First-principles data

nickel monoboride (Cmcm) ((101) surface orientation, [10-1] transport direction, no grain boundaries, purely diffuse surface scattering) was studied in r2SCAN + a Boltzmann size-effect model (remark: not checked against measurements; its bulk resistivity comes from a calculation that missed its lab check), where its resistivity of a 5 nm wide square wire at 295 K equals 26.9 uOhm cm, its resistivity of a 10 nm wide square wire at 295 K equals 18.6 uOhm cm and its resistivity of a 20 nm wide square wire at 295 K equals 14.2 uOhm cm. gaseous Ir(NH2)2 (name: diamidoiridium) was studied in ωB97M-V//ωB97X-D3(BJ), where its proportion of Ir 5d character in the vertically ionised molecular orbital equals 49 %, its proportion of Ir 6s character in the vertically ionised molecular orbital equals 42 %, its proportion of N 2p character in the vertically ionised molecular orbital equals 9 % and its RMS radius of the orbital vacated by vertical ionization equals 1.4 Å. Within r2SCAN+rVV10//rev-vdW-DF2, SiBrCl* → SiBr* + Cl* on Si-terminated HfSi(210) (b < c < a) (remark: not checked against measurements) is found to have a reaction energy relative to isolated adsorbed species, without coadsorbate interactions of -0.29 eV. Within transition-state theory on r2SCAN+rVV10 (no better than guessing on published processes), the initial uptake of tetrakis(dimethylamido)hafnium after the inhibitor aniline (100 Pa; a full layer wherever it stays) on bare W(110) vs. a-Ta₂O₅ (4.7 OH/nm²) (precursor pressure at the surface 10 Pa) (remark: this method missed its lab check on sticking probabilities; first steps on ideal surfaces, not a film's selectivity; one patch of a glass that a learned potential made; the slab has a lower form; this approach missed its lab check on selectivity; uptake on Ta2O5 is rough; uptake on W(110) is rough) is found to have a lg of the substrate-to-substrate uptake rate ratio, W(110) divided by Ta₂O₅, T = 150 °C of -3.9, a lg of the substrate-to-substrate uptake rate ratio, W(110) divided by Ta₂O₅, T = 250 °C of 13.5 and a lg of the substrate-to-substrate uptake rate ratio, W(110) divided by Ta₂O₅, T = 350 °C of 11.4. HfCl4 adsorbed on a full inhibitor layer of acetic acid (bound by AcOH + OH* → C2H3O2* + H2O; 3.4 per nm²), less one molecule per cell, on amorphous WO3 with 4.1 OH per nm² (a model of tungsten's native oxide) (1.46 nm² cell) was studied in transition-state theory on r2SCAN+rVV10 (remark: not checked against measurements; a structure isn't fully relaxed; one patch of a glass that a learned potential made; with estimated vibrations), where its Arrhenius desorption activation energy of the intact molecule at 250 °C equals 1.43 eV, its log10 of the pre-exponential for desorption of the adsorbed molecule without reaction, in s⁻¹, at 250 °C equals 17.1, its log10 of the rate coefficient for molecular desorption in s⁻¹ at 150 °C equals -0.1, its log10 of the rate coefficient for molecular desorption in s⁻¹ at 250 °C equals 3.2 and its log10 of the rate coefficient for molecular desorption in s⁻¹ at 350 °C equals 5.4. Within DFT (PBEsol), Y-doped rutile TiO₂ with 1 Y replacing Ti and 1 interstitial H per 8 formula units (minimum-energy configuration among those examined, no residual stress, sp. gr. P1, rutile parent-cell axes (a ≤ b)) (remark: the same calculation in r2SCAN+rVV10 missed its lab check; the cell is polar, so this may be a frozen ferroelectric's response; undoped rutile TiO2 comes out much too soft) is found to have a frequency of the soft mode polarized along a of 178 cm^-1, a soft-mode wavenumber along b of 178 cm^-1, a soft-mode frequency along the c axis of 103 cm^-1, an a-axis soft-mode contribution normalized to the a-axis ionic dielectric constant of 0.59, a soft-mode fraction of the ionic dielectric constant along b of 0.54 and a proportion of the ionic dielectric response along c arising from the soft phonon of 0.18. Within DD-r2SCAN, a pair made of interstitial hydrogen and interstitial hydrogen (Hᵢ–Hᵢ) in CuAu-I ordered In₀.₅Ga₀.₅As (alloy with ordered site occupancies, energetically preferred defect structure taken separately for each charge) (remark: not checked against measurements) is found to have a V_rel (q = 0) of 6.2 Å3, a slope of the defect formation energy versus biaxial strain in the (001) plane (tensile positive) for charge state 0 of -23 meV/% and a slope of the formation energy with tensile strain under uniaxial stress along [100] of the tetragonal cell, charge 0 of -11 meV/%. Within ωB97M-V//ωB97X-D3(BJ), gaseous HfCp2Cl (name: chlorobis(cyclopentadienyl)hafnium) is found to have an E(cation, optimized) − E(cation, neutral geometry) of -0.07 eV and a ΔE_relax (anion, neutral geometry → anion geometry) of -0.09 eV. A pair made of carbon at the boron position and interstitial hydrogen (C_B–Hᵢ) in zinc-blende boron nitride (q = +1, C3v) was studied in RPBE at r2SCAN's lattice, where its H–N bond length at the defect (96-site supercell, single k-point) equals 1.058 Å, its H···N distance from the defect's H to the nearest acceptor it faces (96-site supercell, single k-point) equals 2.024 Å and its C–H bond length at the defect (96-site supercell, single k-point) equals 1.237 Å. Ru₂MgSc₃ (P4/mmm) was studied in RPBE + Boltzmann transport (remark: the same calculation in r2SCAN missed its lab check), where its a-axis electron mean free path at 295 K, ρλ/ρph equals 9.46 nm, its λc at 295 K, electron mean free path from (ρλ)_c/ρph,c equals 10.3 nm, its current-weighted electron mean free path along the a axis at 295 K equals 10.6 nm and its current-weighted average electronic mean free path in the c direction at 295 K equals 11.3 nm. Within r2SCAN+rVV10//rev-vdW-DF2, *CH₂CHCH → *CHCHCH + *H on the Co/Si-terminated CoSi₂(110) facet (remark: not checked against measurements) is found to have a reaction energy relative to isolated adsorbed species, without coadsorbate interactions of -0.55 eV. Sodium at the hafnium position (Na_Hf) in baddeleyite-type hafnium dioxide (charge state -3, free-carrier scattering neglected, directionally averaged) was studied in PBEsol (partly with r2SCAN force constants) + T-matrix and Boltzmann transport (remark: the same calculation in r2SCAN missed its lab check on dopants that give free carriers; the defect's scattering is probably a little low; the host's anharmonic force constants fit less well than usual), where its defect density required to reduce the lattice thermal conductivity by 10% at room temperature equals 3.6e+19 cm^-3 and its defect density required to reduce the lattice thermal conductivity by 50% at room temperature equals 5e+20 cm^-3. An In atom (neighbours O at 2.03, 2.03, 2.09 and 2.41 Å; nearest metal In at 2.83 Å; 3.02 Å from the defect) at an O vacancy holding one H (charge 0; as H on metal; the missing O was bonded to 1 In, 1 Ga and 1 Zn; nearest metals Zn at 1.4 Å, Ga at 2.0 Å, In at 3.0 Å, In at 3.2 Å and Ga at 3.3 Å) in amorphous InGaZnO4 (cooled at 270 K/ps) was studied in LAK on r2SCAN geometries (remark: not checked against measurements; a learned potential made the glass; it may ionize in a larger cell; the isotropic part lacks core polarization; this form is never the stable one in HSE06), where its a_iso(¹¹⁵In) equals 1281 MHz, its weakest principal hyperfine coupling to the indium-115 nucleus equals 1221 MHz, its intermediate-magnitude principal value of the ¹¹⁵In hyperfine tensor equals 1228 MHz and its ¹¹⁵In HFCC (largest-magnitude principal component) equals 1394 MHz. An O atom (bonded to 3 In and 1 Zn at 2.03 to 2.29 Å) in amorphous In-Ga-Zn-O (In:Ga:Zn = 5:1:6) (defect-free, melt-quenched sample 1) was studied in LAK on r2SCAN geometries (remark: such values missed their lab check; a learned potential made the glass), where its electric quadrupole coupling constant C_Q of the O-17 nucleus equals 3.33 MHz. CH₃CH(CH₃)NC* dissociation to CH₃CH(CH₂)NC* + H* at the (111) surface of nickel was studied in harmonic transition-state theory on optB88-vdW//rev-vdW-DF2 (remark: the same calculation in rev-vdW-DF2 missed its lab check on barriers), where its log10 of the forward rate constant in s⁻¹ at 200 °C equals 3.0, its log10 of the forward rate constant in s⁻¹ at 300 °C equals 4.6, its log10 of the forward rate constant in s⁻¹ at 400 °C equals 5.7 and its log10 of the reverse rate constant in s⁻¹ at 300 °C, per site at unit coverages equals 8.2. L12 Pd₃Sc (Pm-3m) (orientation-averaged, single crystal, diffuse surface scattering (p = 0)) was studied in PBEsol + a Boltzmann size-effect model (remark: not checked against measurements; its bulk resistivity comes from a calculation that missed its lab check), where its film resistivity ρ at t = 5 nm, T = 295 K equals 25.7 uOhm cm, its film resistivity ρ at t = 10 nm, T = 295 K equals 19.1 uOhm cm, its film resistivity ρ at t = 20 nm, T = 295 K equals 15.3 uOhm cm and its film resistivity ρ at t = 50 nm, T = 295 K equals 12.9 uOhm cm. In experiments on Si (Fd-3m), the defect level below the conduction band is 0.28 eV (single crystal, for Nb, acceptor, interstitial, DLTS). Within DD-r2SCAN, interstitial niobium (Nbᵢ) in c-silicon (ground-state structure at each charge state q) is found to have a trap level Et − Ev (0/1−) of 0.89 eV, a shift per unit pressure of the (0/-1) defect level measured from the valence band edge, ET − EV of -16 meV/GPa and a shift per unit pressure of the (0/-1) trap depth measured from the conduction band edge, EC − ET of -1 meV/GPa. A Ga atom (bonded to 4 O at 1.79 to 1.94 Å) in amorphous In-Ga-Zn-O (In:Ga:Zn = 1:2:1) (defect-free, melt-quenched sample 4) was studied in LAK on r2SCAN geometries (remark: such values missed their lab check; a learned potential made the glass; the sign means little, as η is near 1), where its gallium-71 quadrupolar coupling C_Q equals -19.8 MHz. Within r2SCAN meta-GGA, silicon-doped wurtzite Al₀.₇₅Sc₀.₂₅N (6.25% of the cation sites) with 2.08% compensating cation vacancies ((0001) film, +2% biaxial strain, one Al₃₂Sc₁₂Si₃N₄₈ SQS) (remark: the same calculation in r2SCAN+rVV10 missed its lab check) is found to have a piezoelectric coupling coefficient kt^2 of 24.1 %. An O atom (bonded to 1 Ga and 2 Zn; 2.52 Å from the defect) at interstitial H (charge -1; as H on metal; nearest metals Zn at 1.6 Å, Ga at 1.8 Å, Zn at 2.8 Å, Zn at 2.9 Å and Ga at 2.9 Å) in amorphous In-Ga-Zn-O (In:Ga:Zn = 1:3:2) was studied in LAK on r2SCAN geometries (remark: such values missed their lab check; a learned potential made the glass; usually not the lowest form at this charge), where its electric quadrupole coupling constant C_Q of the O-17 nucleus equals 4.03 MHz. Magnesium at the silicon position (Mg_Si) in zinc-blende Ge₀.₅Si₀.₅ (ordered host, defect in charge state -2) was studied in r2SCAN meta-GGA, where its Mg–Ge distance to the 4 nearest Ge neighbors equals 2.50 Å and its k_stretch(Mg–Ge) for the 4 nearest Ge atoms equals 6.2 eV/Å². Randomly placed interstitial B atoms in Ti (P63/mmc) (12.0 per 100 lattice sites) was studied in DFT (PBEsol) (remark: the lattice partly rebuilt itself on relaxing; a cell changed shape, which a film might not allow), where its theoretical density equals 4.67 g/cm³ and its volume dilatation referred to a perfect lattice of as many sites (uncertain by no less than 0.5 percentage points) equals 4.4 %. Within RPBE + defect scattering theory, Cr on Al's site in Al (Fm-3m) (remark: it's magnetic in only some functionals) is found to have a residual resistivity increase per at.% of defects, dilute limit of 4.57 μΩ cm per at.%. the gas-phase dissociative electron attachment e⁻ + SnMe3(SiH3) → SnMe3⁻ + SiH3 was studied in B2GP-PLYP-D3(BJ)//ωB97X-D3(BJ) (remark: not checked against measurements), where its thermochemical threshold at 0 K equals 1.32 eV. Within B3LYP-D4/C-PCM, TS2 (Sn(OH)₃-OSn(OH)₃ + HF, Sn–O cleavage, SnO₂ cluster model, aq.) (2 further explicit waters, etchant at 1 mol/L, a path on which the metal first binds the new group; at this point: Sn-O breaks) is found to have a r(Sn–O_leaving) of 3.335 Å and a magnitude of the imaginary frequency ν‡ of 55 cm^-1. molybdenum (Im-3m) (equitriaxial tensile stress state) was studied in r2SCAN meta-GGA (remark: past the first instability in r2SCAN), where its lowest acoustic tensor eigenvalue ρv² at 6% average linear strain equals 54.7 GPa, its lowest acoustic tensor eigenvalue ρv² at 8% average linear strain equals 42.0 GPa and its lowest acoustic tensor eigenvalue ρv² at 12% average linear strain equals 20.6 GPa. Within PBEsol ΔSCF on r2SCAN+rVV10 geometries, a C atom (in C8H10O2Ru; bonded to O and Ru, and to 3 W of the surface) of the adsorbed product of the step Ru(dmbd)(CO)3 → Ru(dmbd)(CO)2* + CO* (dmbd = 2,3-dimethylbutadiene) on clean W(110) surface (0.88 nm⁻² coverage) (remark: its lab check passed, but had no case like this; the product may have lower forms) is found to have a C 1s core-electron binding energy (CEBE) from EF on a scale anchored to one measured line of 284.80 eV. Within HSE06 on r2SCAN geometries, an O atom (bonded to 2 In and 1 Ga; 3.28 Å from the defect) at an O vacancy (charge 0; the missing O was bonded to 3 In; nearest metals In at 1.8 Å, In at 1.8 Å, In at 3.0 Å, In at 3.2 Å and In at 3.5 Å) in amorphous In-Ga-Zn-O (In:Ga:Zn = 10:1:1) (remark: such values missed their lab check; a learned potential made the glass) is found to have an electric quadrupole coupling constant C_Q of the O-17 nucleus of 5.01 MHz. Within r2SCAN+rVV10, a vacuum-separated Hf₀.₅Zr₀.₅O₂ (001) slab containing 6 cation planes and constructed from the non-centrosymmetric orthorhombic structure (space group Pca2_1) (polar axis c, Hf and Zr in alternate planes, with 2 × (F⁻ added on the positive face and O replaced by F on the negative face) per 26 Å² cell, faces named by its polarization as cut) (remark: not checked against measurements; the film left that phase as it relaxed, and what it became depends on the search) is found to have a mean nearest-neighbor cation–anion distance in cation layer 1 from the polarization's positive face of 2.084 Å, a mean nearest-neighbor cation–anion distance in cation layer 2 from the polarization's positive face of 2.133 Å, a mean nearest-neighbor cation–anion distance in cation layer 3 from the polarization's positive face of 2.133 Å, a mean nearest-neighbor cation–anion distance in cation layer 4 from the polarization's positive face of 2.133 Å, a mean nearest-neighbor cation–anion distance in cation layer 5 from the polarization's positive face of 2.133 Å and a mean nearest-neighbor cation–anion distance in cation layer 6 from the polarization's positive face of 2.084 Å. Within r2SCAN-D4//ωB97X-D3(BJ), the gas-phase dissociative ionization e⁻ + AlMe2(NSi2H6) → AlMe2⁺ + NSi2H6 + 2 e⁻ (remark: not checked against measurements) is found to have a thermochemical threshold at 0 K of 10.93 eV. Within PBEsol on r2SCAN+rVV10 geometries, a proton bound to O at the 180° domain wall on (100) in tetragonal PbTiO3 (with a and b clamped to SrTiO3, charge +1, defect at (0.5, 0, 0.5) of the non-polar parent's cell, one defect per 65 Å² of wall, wall moving held flat) (remark: not checked against measurements) is found to have an activation energy for motion of an equal area of pristine domain wall of 0.317 eV. zinc blende Al0.83Sc0.17N with Lu on 8.33% of the cation sites (stress-free, one quasi-random Al36Sc8Lu4N48 cell) was studied in DFT-LDA (remark: not checked against measurements), where its lattice constant a equals 4.476 Å.